According to r²SCAN, silicon carbide (P6_3mc) (4H phase, isotropic in-plane tensile strain in (10-10), relaxed along the plane normal) has a distance between the Si-C neighbours that the load stretches most (at 10% biaxial strain) of 2.091 Å, a distance between the Si-C neighbours that the load stretches most (at 12% biaxial strain) of 2.141 Å and a distance between the Si-C neighbours that the load stretches most (at 14% biaxial strain) of 2.192 Å.